DFT-HSE06 gives the (010) surface of InAl4As2Sb3 in Cm (6.4 Å film) an ionisation energy of 5.42 eV.
LAK predicts that the (100) surface of ordered HgSe0.5Te0.5 in Pmn21 (6.7 Å film) has an ionisation energy of 5.23 eV.
AM05 predicts that LiCsGeF6 in C2 has a calculated electronic band gap of 6.27 eV.
DFT-r2SCAN gives the (110) surface of CoAsO4 in Imma (4.0 Å film) a net spin moment of 0.33 μB/atom.
DFT-PBEsol predicts that PtBa6S5 in C2/m (remark: without LO-TO splitting) has a highest-frequency Γ mode without LO–TO splitting of 212 1/cm.
DFT-r2SCAN predicts that a neutral missing Hf atom in magnesium hafnate in R-3 (40-atom cell) has a net spin magnetisation per cell of 4 μ_B and a largest atomic spin magnetic moment of 0.721 μ_B.
SCAN+rVV10 predicts that InK4Br4Cl in I4/m has an effective mass of electrons of 0.74 m_e.
mBEEF gives AlIn2La6 in P-62m (remark: doubtful: it includes the strain energy of another functional's geometry) a heat of formation of -0.40 eV atom⁻¹.